{"formula": "AsBa2CuO", "sg": "#11", "xc": "DFT-HSE06", "mean distance from Ba to its 2 nearest neighbours [Å]": 2.761}